Calculated properties

LDA gives Zn-Hf co-doped h-BN-like AlN (16.7% Zn, 16.7% Hf of cation sites), constrained to be planar (Al32Zn8Hf8N48 SQS supercell, one configuration, coherent with wurtzite (0001) at -1% biaxial strain) (remark: not checked against measurements) a ΔE vs. wurtzite film of 358.1 meV per formula unit.

HISS predicts that the Si-vacancy pair (Si_C–V_C) in 4H-carborundum (first defect on the hexagonal (h) and second on the cubic (k) C site, net magnetic moment 0 μB when the charge is 0 and 1 μB when it is -1) has a configuration-coordinate difference ΔQ between the q = 0 and q = -1 equilibrium geometries of 1.63 amu^½ Å and a largest atomic displacement between the 0 and -1 charge states of 0.14 Å.

rev-vdW-DF2 predicts that the H2O* + O* → 2 OH* step on the (111) surface of Rh, precovered with 11.9 O per nm² (in-plane cell area 1.01 nm²) (remark: not checked against measurements) has a ΔEr (each adsorbed species calculated separately) of 0.73 eV.

HSE06-D3(BJ)//r2SCAN+rVV10 with a CCSD(T) cluster correction predicts that the etch step (*O)2SiF2 + HCl(g) → (*O)SiClF2 + *OH (HCl breaking the Si-O back bond; once the site has reacted with 2 HF) on adsorbate-free α-quartz SiO2(0001) terminated by siloxane bridges (simulation cell of 1.44 nm²) (remark: r2SCAN+rVV10 missed its lab check on barriers) has an E(TS) − E(adsorbed reactants) of 1.53 eV, an ETS (relative to separated reactants) of 1.30 eV, a reverse barrier of 0.96 eV and an overall barrier height (largest energy of any state relative to any preceding state) of 1.53 eV.

r2SCAN+rVV10 on rescaled rev-vdW-DF2 geometries gives Mg substituting for one Mo atom at a depth of 2.4 Å in Si-terminated hexagonal MoSi2(10-11) (remark: the same calculation in rev-vdW-DF2 missed its lab check on pure metals; metastable, as a structure with a displaced host atom lies lower) a Mg_Mo defect formation energy with chemical potentials from solid Mg and solid Mo of 2.56 eV and an impurity segregation energy, E(this site) − E(same site type 4.6 Å deep) of -0.26 eV.

r2SCAN gives the 13 O atoms (those within 4 Å of the defect) at an O vacancy (charge +2; the missing O was bonded to 3 In and 1 Ga; nearest metals In at 1.9 Å, In at 2.2 Å, Ga at 2.4 Å, In at 2.6 Å and In at 3.3 Å) in amorphous In-Ga mixed oxide with a molar In-to-Ga ratio of 3:1 (remark: not checked against measurements; a learned potential made the glass; without the cell's charged background, about 0.2 eV higher per unit of positive charge) a mean initial-state O 1s core-level shift (CLS) in binding energy vs. the same atoms without the defect of 0.48 eV.

r2SCAN on HSE06 geometries predicts that the Ge-C pair (Ge_C–C_i) in diamond (carbon) (charge state +1, total spin 1/2, approximate point group C1) has an integrated spin density summed over all C sites of 0.99 electrons and an integrated spin density summed over all Ge sites of 0.01 electrons.

RPBE//rev-vdW-DF2 gives the reaction Sc(N(CH3)2)3* + H* → Sc(N(CH3)2)2* + HN(CH3)2* on Al/Sc-terminated Al3Sc(111) precovered with 10.3 H per nm² (2.03 nm² cell) (remark: the surface itself rearranges; the barrier may be too low, as DFT didn't follow the whole path; DFT didn't follow the whole path) an activation barrier from reactants adsorbed at infinite separation of 0.96 eV.

HISS gives a C substitutional on O in ordered Hf0.5Zr0.5O2 (Pc, monoclinic) (1Hf+2Zr-coordinated O site (mean 2.11 Å), net spin polarization 0 μB in the 0 charge state and 1 μB in the -1 charge state, -1 state taken in its metastable configuration) (remark: one charge is never the lowest (negative U); a lower electronic state was found; the host also self-traps holes; such values missed their lab check) a photon energy of vertical emission on hole capture at charge -1, if radiative of 2.22 eV.

ωB97M-V/SMD//B3LYP-D4 predicts that the fourth transition state in the aqueous cleavage of the Zr-O bond of Zr(OH)F2-OZr(OH)3 (a cluster model of ZrO2) by H3PO4 (3 further explicit waters, etchant at 1 mol/L, a path on which the metal first binds the new group; at this point: Zr-O breaks) has a Wiberg bond order (WBO) of the zirconium–oxygen bond to the leaving group of 0.10, an IAO net charge q(Zr) of the central atom of 1.83 e and a charge of the departing O atom in the intrinsic atomic orbital basis of -0.81 e.

LAK with a full core hole on r2SCAN geometries predicts that an O atom (neighbours Ga at 1.82 Å (which has 4 O), Zn at 1.95 Å (4 O), Ga at 1.96 Å (3 O); 3.04 Å from the defect) at an O vacancy (charge 0; the missing O was bonded to 1 In and 2 Ga; nearest metals Ga at 1.5 Å, In at 1.7 Å, Ga at 2.5 Å, Zn at 3.3 Å and In at 3.4 Å) in low-density a-InGaZnO4 model with ρ = 5.53 g·cm⁻³ (remark: such values missed their lab check; a learned potential made the glass) has an O K-edge XAS onset shift vs. the same atom in the defect-free structure of -0.86 eV and a shift of the intensity-weighted mean energy of the O K-edge absorption vs. the same atom with the defect absent of 0.36 eV.

HSE06 gives the La-Zn pair (La_Al–Zn_Al) in sapphire (aluminum(III) oxide) (most favourable atomic arrangement for each defect charge) (remark: the supercell may bias an open shell's anisotropy; not checked against measurements) a formation energy relative to the unstrained crystal at -1.5% hydrostatic volume strain, defect charge 0 of 542 meV, a formation energy relative to the unstrained crystal at +1.5% hydrostatic volume strain, defect charge 0 of -531 meV, a formation energy at -2% (001) biaxial strain relative to the unstrained crystal, q = 0 of 1420 meV, a formation energy at +2% (001) biaxial strain relative to the unstrained crystal, q = 0 of -1348 meV, a formation energy at -1% strain under [100] uniaxial stress relative to the unstrained crystal, charge state 0, energetically most favourable orientation of 202 meV and a formation energy at +1% strain under [100] uniaxial stress relative to the unstrained crystal, charge state 0, energetically most favourable orientation of -299 meV.